{"compound": "Sr5Ga2Bi", "space_group": "I4/mcm", "method": "r2SCAN meta-GGA", "Vzz(Ga) [×10²¹ V/m²]": 4.28, "Ga quadrupolar asymmetry parameter ηQ": 0.48, "magnitude of the Ga quadrupole coupling constant [MHz]": 17.7, "max. NQR freq. (Ga) [MHz]": 9.17, "Vzz(Bi) [×10²¹ V/m²]": 6.44, "Bi quadrupolar asymmetry parameter ηQ": 0.00}
{"compound": "Hf3CoCu2Al3", "space_group": "P-62m", "method": "r2SCAN meta-GGA", "elastic stiffness constant C11 [GPa]": 236, "elastic stiffness constant C12 [GPa]": 94.0, "elastic stiffness constant C13 [GPa]": 116, "elastic stiffness constant C33 [GPa]": 208, "elastic stiffness constant C44 [GPa]": 117}
{"compound": "Cs2Pb3", "space_group": "C2/c", "method": "r2SCAN meta-GGA", "ΔEf [eV/atom]": -0.3}
{"compound": "CaPdPt", "space_group": "Imma", "method": "r2SCAN meta-GGA", "bulk modulus K [GPa]": 126}
{"compound": "SrRh6Sn6", "space_group": "Immm", "method": "r2SCAN meta-GGA", "volume per atom [Å3/atom]": 19}
{"compound": "MgPdGa6", "space_group": "C2/m", "method": "r2SCAN meta-GGA", "ε′(633 nm)": -27, "imaginary permittivity ε″ at 633 nm": 31}
{"compound": "Fr2Pt3O8", "space_group": "C2/m", "method": "r2SCAN meta-GGA", "volume per atom [Å3/atom]": 18}
{"compound": "antiperovskite copper palladium nitride", "method": "r2SCAN meta-GGA", "Vzz(Pd) [×10²¹ V/m²]": 0.00, "Vzz(Cu) [×10²¹ V/m²]": -0.86, "Cu quadrupolar asymmetry parameter ηQ": 0.00, "magnitude of the Cu quadrupole coupling constant [MHz]": 4.58, "max. NQR freq. (Cu) [MHz]": 2.29, "Vzz(N) [×10²¹ V/m²]": 0.00}
{"compound": "Li4Cu3AcF12", "space_group": "Im-3", "method": "r2SCAN+U", "shortest Cu–F distance [Å]": 1.98, "shortest Li–F distance [Å]": 2.00, "shortest Ac–F distance [Å]": 2.63}
{"compound": "BaFe2C2", "space_group": "I4/mmm", "method": "r2SCAN meta-GGA", "bulk modulus K [GPa]": 99}
{"compound": "Cu2Sb2S5", "space_group": "C2/m", "method": "HSE06 hybrid DFT", "theoretical energy gap [eV]": 0.0}
{"compound": "ScHf2B6", "space_group": "P6/mmm", "method": "r2SCAN meta-GGA", "unscreened free-electron (Drude) plasma energy [eV]": 5.42, "minimum unscreened ħω_p over polarizations [eV]": 5.22, "lowest volume plasmon energy Ep [eV]": 21.33, "absorptance averaged over the solar spectrum in the opaque limit [%]": 50, "daylight transmittance of a 10 nm film [%]": 29, "width of the hyperbolic region [eV]": 0.00}